{"compound": "trimethyl(pyrrolidino)silane adsorbed on amorphous SiO2 with 4.1 OH per nm²", "system": "coverage 0.69 per nm², intact", "method": "RPBE-D3//r²SCAN+rVV10", "remark": "the same calculation in r2SCAN+rVV10 missed its lab check; one small patch, and a learned potential made the glass; the surface is metastable, as it has a lower form; at best metastable, as a reacted form is lower in r2SCAN+rVV10", "adsorption energy (negative if bound) [eV]": -1.20}